Simulation summary

1. Pt segregant at the Σ11 (113)[1-10] STGB in fcc Cu, area per solute atom of 0.85 nm²: RPBE (remark: only its sign in r2SCAN was checked against measurements) solute-induced change in the work of separation per solute atom in the Rice-Wang model, solute staying where cleavage leaves it (negative = embrittling) 0.29 eV
2. an O vacancy with added NH near the interface of amorphous La2O3 on amorphous SiO2, 1.8 Å into the amorphous La2O3 from interface 1: r²SCAN (remark: one site in one model; a metastable level in HSE06; the passivant doesn't stay bonded at the defect; includes a wider rearrangement of the stack; an unsure charge correction; the same calculation in HSE06 missed its lab check) E_t − E_v (+6/+5), a-La2O3 1.34 eV, E_t − E_v (+4/+3), a-La2O3 1.56 eV, E_t − E_v (+3/+2), a-La2O3 1.52 eV, E_t − E_v (+2/+1), a-La2O3 2.42 eV
3. interstitial C at the Σ9 (221)[1-10] symmetric tilt grain boundary in fluorite CoSi2, area per solute atom of 1.27 nm²: RPBE (remark: not checked against measurements; it's nearly two separate defects in one place) segregation energy from its most stable form, which pushes one Co off its site into an interstice, in bulk CoSi2 (negative if bound) (most stable site) -0.58 eV
4. hexagonal lanthanum oxide, pair made of aluminum at the lanthanum position and a missing oxygen atom, charge +1, at a 6-fold site of O, C1 but nearly Cs symmetry, local vibrational mode: the highest of 4: PBEsol at r²SCAN's lattice (remark: its lab check passed, but had no case like this) vibrational frequency in the harmonic approximation 642 cm⁻¹
5. polar Pca2₁ phase of HfO2 with 12.5 cat.% Y and compensating vacancies on 3.12% of O sites, one Hf28Y4O62 quasi-random supercell as a single-domain (001) film, equibiaxial strain of +2%, Voigt axes set with 1 on the long axis and 3 on the polarization vector counted from the fluorite structure: PBEsol (remark: not checked against measurements) piezoelectric stress constant e33 -1.81 C/m², piezoelectric stress constant e31 -2.62 C/m², piezoelectric stress constant e32 -1.73 C/m², piezoelectric stress constant e15 -0.43 C/m², piezoelectric stress constant e24 0.42 C/m²
6. non-crystalline In-Ga oxide of metal composition In:Ga = 1:5, O atom (neighbours Ga at 1.85 Å (which has 4 O), Ga at 1.87 Å (4 O), In at 2.19 Å (6 O)), quenched, defect-free, sample ID 5, 1 eV broadening applied, energy calibrant: measured ZnO peak: r²SCAN with half a core hole (remark: not checked against measurements; a learned potential made the glass) oxygen K-edge photoabsorption cross section at peak 1 of 4 1.01 Mb, oxygen K-edge photoabsorption cross section at peak 2 of 4 1.19 Mb, σ_peak (O K-edge XAS, peak 3 of 4) 1.16 Mb, σ_abs at the 4th of 4 O K-edge maxima 0.37 Mb
7. non-crystalline Ga-Zn oxide of metal composition Ga:Zn = 1:5, O atom (bonded to 4 Zn; 2.93 Å from the defect) at interstitial H (charge -1; as a hydroxyl; nearest metals Zn at 2.4 Å, Zn at 2.5 Å, Zn at 2.5 Å, Zn at 2.8 Å and Zn at 3.1 Å): r²SCAN (remark: not checked against measurements; a learned potential made the glass; it may ionize in a larger cell; metals trap two of the electrons, and in HSE06 such forms are almost never as stable as charge +1; without the cell's charged background, about 0.2 eV higher per unit of positive charge; with the core hole its sign may differ) initial-state chemical shift of the O 1s binding energy from its mean in the defect-free film 0.44 eV, initial-state oxygen 1s core-electron binding energy minus that of the same atom without the defect -0.23 eV
8. amorphous multicomponent oxide with In, Ga and Zn cations in a mole ratio of 1:3:2, O atom (bonded to 1 In, 2 Ga and 1 Zn; 2.39 Å from the defect) at interstitial H (charge -1; as a hydroxyl; nearest metals Ga at 2.4 Å, Ga at 2.7 Å, Ga at 2.7 Å, In at 2.7 Å and In at 2.8 Å): HSE06 on r²SCAN geometries (remark: such values missed their lab check; a learned potential made the glass; metals trap two of the electrons, and in HSE06 such forms are almost never as stable as charge +1) ¹⁷O NMR quadrupolar coupling parameter C_Q -1.96 MHz
9. (NH2 + H)/GaN(10-10) at a coverage of one NH2 on each surface Ga and one H on each surface N, reaction N-GaCl2* + NH3 → N-GaCl(NH2)* + HCl (co-reactant's ligand exchange; following N-H* + GaCl3 → N-GaCl2* + HCl; the grafted Ga is bonded to one N and one NH2 of the surface), computational cell spanning 0.99 nm^2: transition-state theory on rev-vdW-DF2//r²SCAN+rVV10 (remark: r2SCAN+rVV10 missed its lab check on barriers; a higher saddle may lie on the way; the products lie above the transition state) log10(r/s⁻¹) per free site from the gas at 1 Torr and 100 °C -3.5, log10(r/s⁻¹) per free site from the gas at 1 Torr and 200 °C -2.4, log10(r/s⁻¹) per free site from the gas at 1 Torr and 300 °C -1.7, log10(r/s⁻¹) per free site from the gas at 1 Torr and 400 °C -1.1, log10 of the first-order rate constant in s⁻¹ for barrier crossing from the adsorbed state at 100 °C 1.4, log10 of the first-order rate constant in s⁻¹ for barrier crossing from the adsorbed state at 200 °C 3.5
10. amorphous In-Ga-Zn oxide (In:Ga:Zn = 3:1:2), Ga atom (neighbours O at 1.85, 1.87 and 1.89 Å; nearest metal Zn at 2.89 Å; 1.78 Å from the defect) with the most spin in its sphere at an O vacancy with one H 3.6 Å away (charge 0; as H on metal; the missing O was bonded to 3 In and 1 Ga; the metals nearest to the vacant site are Zn at 1.7 Å, Ga at 1.8 Å, In at 2.5 Å, Zn at 2.9 Å and Zn at 3.5 Å): r²SCAN (remark: not checked against measurements; a learned potential made the glass; this method's Ga and In couplings were 30 to 70% too small in two measured radicals; the isotropic part lacks core polarization; this form is never the stable one in HSE06) isotropic component of the ⁶⁹Ga hyperfine coupling tensor 1537 MHz, principal ⁶⁹Ga hyperfine coupling constant of smallest magnitude 1474 MHz, principal ⁶⁹Ga HFCC (middle in magnitude) 1476 MHz, largest-magnitude principal value of the ⁶⁹Ga hyperfine tensor 1660 MHz
11. *C2H5 → *C2H4 + *H on the Al/Ru-terminated RuAl(110) facet: harmonic transition-state theory on RPBE//rev-vdW-DF2 base-10 logarithm of the forward reaction rate constant in s⁻¹ at 200 °C 12.6, base-10 logarithm of the forward reaction rate constant in s⁻¹ at 300 °C 12.7, base-10 logarithm of the forward reaction rate constant in s⁻¹ at 400 °C 12.8, 300 °C reverse rate constant per site at unit coverages, log10(k/s⁻¹) 8.1
12. vapor-phase conversion of PtCl2(CO) into PtH(SiCl3)Cl2(CO) via SiHCl3 oxidative addition: ωB97M-V//ωB97X-D3(BJ) (remark: this method missed its lab check on transition metals' reaction enthalpies; a species has a lower, rearranged form) Δ_rH(298 K) -113.5 kJ/mol, Gibbs free energy of the products relative to the reactants at 100 °C and 1 bar -48.3 kJ/mol, Gibbs free energy of the products relative to the reactants at 200 °C and 1 bar -30.0 kJ/mol, Gibbs free energy of the products relative to the reactants at 300 °C and 1 bar -12.0 kJ/mol, Gibbs free energy of the products relative to the reactants at 400 °C and 1 bar 6.1 kJ/mol
13. Fe (Im-3m), cleavage through a sheet of Si on Fe sites in the (100) plane, 3.22 Si per nm² or 1 per 4 primitive cells of the plane, neutral cell, cut between atomic planes 1.39 Å apart: r²SCAN on rescaled PBEsol geometries (remark: not checked against measurements) relaxed W_sep (total for the two surfaces) 4.68 J/m^2
14. amorphous Si2N2O surface with 1.7 NH2/nm², 3.4 OH/nm² and 3.4 NH/nm², etch step (*N)(*O)2SiF + HF(g) → (*N)(*O)SiF2 + *OH (HF breaking the Si-O back bond), reacting Si with initial Si–F 1.59 Å, Si–O 1.62 and 1.62 Å and Si–N 1.70 Å, 1.62 Å bond cleaved, 1.18 nm² supercell: r²SCAN+rVV10 (remark: one patch of a glass that a learned potential made; one site of one small amorphous model; the surface is metastable, as it has a lower form) slab HOMO energy vs. vacuum before the reaction step -6.01 eV, energy of the lowest unoccupied state of the initial slab, referenced to vacuum -1.52 eV, transition-state shift in the cell's outward dipole moment, referenced to the surface before the step -0.22 e Å, Hirshfeld charge of the reacting O in the TS -0.18 e
15. cleavage of the Si–H bond in the Si(OSiH3)(SiH3)2–H cluster model of native silicon oxide by NH2O⁻ in aqueous solution, 3 additional explicit H₂O, etchant at 1 mol L⁻¹, associative reaction path: PBE0-D3(BJ)/SMD//B3LYP-D4 (remark: this method missed its lab check) first transition-state free energy with respect to infinitely separated reactants (silicon–oxygen bond formation and hydrogen transfer, 25 °C) 15.0 kJ/mol, free energy ΔG of the reaction intermediate referenced to infinitely separated reactants (adduct, 25 °C) -16.8 kJ/mol, Gibbs free energy of TS2 (Si–H bond cleavage with H transfer) relative to the separated reactants at 25 °C 45.7 kJ/mol, ΔG of the product complex vs. separated reactants (25 °C) -63.1 kJ/mol
16. Ta3N5 glass, one Ar atom: r²SCAN on r²SCAN+rVV10 geometries (remark: not checked against measurements; a learned potential made the glass; in some cells counted from a lower form of the glass) binding energy at the deepest site in the host (free gas as zero, negative if bound, median across 5 cells) 1.74 eV
17. cubic Y2O3 (Ia-3), Ca on Y's site next to interstitial H, charge -1, spin 1/2, on the Y site with 6 O at a mean 2.28 Å, about C1 symmetry, nucleus: Y with 6 O at 2.24 to 2.33 Å and 1 H at 2.32 Å, 2.32 Å from the atom with the most spin: r²SCAN on HSE06 geometries (remark: this charge is never the stable one) net spin within the atom's Voronoi cell -0.005 electrons
18. 4H-silicon carbide, pair made of fluorine at the carbon position and titanium at the silicon position, 4H polytype, +3 charge state, C site with 4 Si neighbors at 1.88–1.90 Å and Si site with 4 C neighbors at 1.88–1.89 Å: r²SCAN Bader effective charge of an individual C atom at a distance of 3.2 Å from the defect center -2.73 e, Bader effective charge of an individual C atom at a distance of 3.3 Å from the defect center -2.71 e, Bader effective charge of an individual Si atom at a distance of 3.3 Å from the defect center 2.74 e, Bader effective charge of an individual Si atom at a distance of 3.4 Å from the defect center 2.74 e, Bader effective charge of an individual C atom at a distance of 3.6 Å from the defect center -2.73 e, Bader effective charge of an individual C atom at a distance of 3.7 Å from the defect center -2.72 e
19. amorphous multicomponent oxide with In, Ga and Zn cations in a mole ratio of 2:3:1, O atom (bonded to 1 In, 2 Ga and 1 Zn; 2.77 Å from the defect) at an O vacancy holding one H (charge +1; as H on metal; the missing O was bonded to 1 In and 2 Ga; nearest metals Ga at 1.8 Å, In at 1.9 Å, Ga at 2.8 Å, Ga at 3.3 Å and Ga at 3.4 Å): r²SCAN (remark: not checked against measurements; a learned potential made the glass; without the cell's charged background, about 0.2 eV higher per unit of positive charge; with the core hole its sign may differ) initial-state chemical shift of the O 1s binding energy from its mean in the defect-free film 0.71 eV, initial-state oxygen 1s core-electron binding energy minus that of the same atom without the defect 0.22 eV
20. amorphous multicomponent oxide with In, Ga and Zn cations in a mole ratio of 2:1:3, O atom (bonded to 3 In and 1 Ga; 3.14 Å from the defect) at an O vacancy (charge 0; the missing O was bonded to 1 Ga and 3 Zn; nearest metals Ga at 1.6 Å, Zn at 1.7 Å, Zn at 1.9 Å, Zn at 2.4 Å and Zn at 3.4 Å): LAK on r²SCAN geometries (remark: such values missed their lab check; a learned potential made the glass) ¹⁷O NMR quadrupolar coupling parameter C_Q 2.28 MHz
21. S-doped BP (F-43m, 6.7×10²⁰ cm⁻³, 1.56% of P sites substituted), periodic neutral impurities, r2SCAN lattice of the undoped host, spin-orbit coupling neglected: HSE06 on r²SCAN geometries (remark: not checked against measurements) doping-induced valence band edge shift (aligned at the host cores) -0.038 eV, VBM spectral weight 99 %, S share of the VB edge 0.4 %, shift of the conduction band minimum on doping, referenced to the host atomic cores -0.071 eV, spectral weight P_Km(k) of the conduction band edge state 98 %, projection of the CBM state onto S 2.5 %
22. breaking of the Ge-O bond in a cluster model of GeO2, Ge(OGeH3)2(OH)-OGeH3, on reaction with F⁻ in the aqueous phase, 3 additional explicit H₂O, etchant at 1 mol L⁻¹, associative reaction path: ωB97M-V/C-PCM//B3LYP-D4 (remark: this method missed its lab check; the change with temperature is unreliable) lg(k/s⁻¹) per bond from Eyring theory at 80 °C and c(etchant) = 1 mol/L 1.8
23. Ge(110), with one H on each top Ge atom, etch step (*Ge)(*GeH)2Ge• + CH3F(g) → (*Ge)(*GeH)2GeF + CH3(g) (the dangling bond taking F from CH3F), 1.36 nm² cell: r²SCAN+rVV10 ZPE(TS) − ZPE(adsorbed reactant) -0.10 eV, ZPE correction to the transition-state energy relative to the separated reactants -0.08 eV, zero-point energy term in the adsorption energy of the pre-reaction complex 0.01 eV, ZPE correction to the reaction energy (separated reactants → separated products) -0.19 eV
24. rhombohedral lanthanum aluminate (No. 167), pair made of hafnium at the aluminum position and strontium at the lanthanum position, ground-state structure at each charge state q: HSE06 (remark: rough, as the host's stress is far from linear; not checked against measurements) hydrostatic strain-induced shift in formation energy for charge state q = 0 at ΔV/V = -1.5% 300 meV, hydrostatic strain-induced shift in formation energy for charge state q = 0 at ΔV/V = +1.5% -287 meV, formation energy at +2% (001) biaxial strain relative to the unstrained crystal, q = 0 -578 meV, formation energy at -1% strain under [100] uniaxial stress relative to the unstrained crystal, charge state 0, energetically most favourable orientation 62 meV, formation energy at +1% strain under [100] uniaxial stress relative to the unstrained crystal, charge state 0, energetically most favourable orientation -74 meV
25. quartz-type germanium dioxide, pair made of fluorine at the oxygen position and fluorine at the oxygen position, charge -1, spin 1/2, about C1 symmetry, nucleus: O with 2 Ge at 1.72 to 1.81 Å, 3.96 Å from the atom with the most spin: PBEsol on HSE06 geometries (remark: this charge is never the stable one) ¹⁷O A_iso -85.8 MHz, ¹⁷O dipolar hyperfine coupling T (A∥ = a_iso + 2T) -8.31 MHz, electric quadrupole interaction constant eQV_zz/h of O-17 -7.38 MHz, net spin within the atom's Voronoi cell 0.061 electrons
26. amorphous multicomponent oxide with In, Ga and Zn cations in a mole ratio of 3:2:1, H atom (neighbours In at 1.69 Å (which has 4 O); nearest O at 2.07 and 2.71 Å) at an O vacancy holding one H (charge -1; as H on metal; the missing O was bonded to 2 In and 2 Ga; nearest metals Ga at 1.6 Å, Ga at 1.7 Å, In at 2.5 Å, In at 2.9 Å and In at 3.5 Å): HSE06 on r²SCAN geometries (remark: such values missed their lab check, which had only other elements; a learned potential made the glass; metals trap two of the electrons, and in HSE06 such forms are almost never as stable as charge +1; includes a lasting rearrangement of the glass) NQCC C_Q for ²H 0.069 MHz, EFG asymmetry parameter η 0.06
27. bare NiAl(110), surface Al atom (bonded to 6 Ni and 3 Al, and to Cl and W of the adsorbate; 0.1 Å above the adsorbate-free surface's top heavy atom) beside intact adsorbed WCl6, coverage 1.08 per nm²: PBEsol ΔSCF on r²SCAN+rVV10 geometries (remark: its lab check passed, but had no case like this; partly dissociated, with a bond stretched by over 18%; may be in another magnetic state; its calibration, in a metal, may not carry over; at best metastable, as a reacted form is lower) Al 2p3/2 core-level binding energy relative to E_F (calibrated against one experimental peak) 72.83 eV
28. hydroxylated α-cristobalite SiO2(101) (single silanols, 4.9 OH/nm²), band of the Hf-O stretch of OH bonded to Hf (mixed with the bend of OH bonded to Hf; the 3rd highest in wavenumber of 3 such; 2 modes per cell) at the reacting site before the step Hf-O-H* + GaMe3 → Hf-O-GaMe2* + CH4 (earlier: HfCl4 binds at O-H and loses Cl as HCl, then H2O replaces the grafted group's Cl with OH, releasing HCl (three times)), slab model with a cell area of 1.6 nm²: PBEsol (remark: not checked against measurements) infrared intensity per cell for polarization perpendicular to the surface 2.5 km/mol
29. zinc-blende Si0.5Ge0.5, pair made of carbon at the silicon position and interstitial hydrogen, an ordered alloy, charge 0, C3v symmetry, local vibrational mode: the highest of 4, mainly a stretch of C-H: r²SCAN vibrational frequency in the harmonic approximation 2713 cm⁻¹, ω_harm (64-site cell, 1 k-point) 2711 cm⁻¹, harmonic wavenumber with deuterium substituted for the hydrogen atom of the defect 1992 cm⁻¹, harmonic wavenumber ν̃ with the defect's carbon-12 atom replaced by carbon-13 2705 cm⁻¹
30. non-crystalline In-Ga oxide of metal composition In:Ga = 1:2, O atom (bonded to 1 In and 2 Ga; 2.81 Å from the defect) at an O vacancy (charge +2; the missing O was bonded to 2 In and 1 Ga; nearest metals In at 2.2 Å, In at 2.3 Å, Ga at 2.8 Å, Ga at 3.3 Å and Ga at 3.5 Å): LAK on r²SCAN geometries (remark: such values missed their lab check; a learned potential made the glass; includes a lasting rearrangement of the glass) ¹⁷O NMR quadrupolar coupling parameter C_Q 5.57 MHz
31. initially bare amorphous HfO2, then modified (added HCl: 5.0 per nm²), recoil ejection of HfCl3 from the surface, kick along the outward normal to the group HfCl3 as a whole with ligands that it shared with its neighbours, which has 3 Hf-O and 2 Cl-Hf bonds to the surface and whose Hf lies 2.27 Å below the highest atom, 1.19 nm² cell at 0 K: r²SCAN+rVV10 on r²SCAN geometries (remark: not checked against measurements; a learned potential made the glass) single-point removal energy of neutral HfCl3 with no geometry optimization 13.58 eV
32. bare Co(0001), Cl atom (in AlCl2; bonded to Al, and to 3 Co of the surface) of the adsorbed product of the step AlCl3 → AlCl2* + Cl*, coverage 1.19 per nm²: RPBE ΔSCF on r²SCAN+rVV10 geometries (remark: not checked against measurements; the product may have lower forms) BE(Cl 2p3/2) + Φ(adsorbate-free surface) − BE(Cl 2p3/2, Cl bonded to Al in AlCl3 gas) -2.55 eV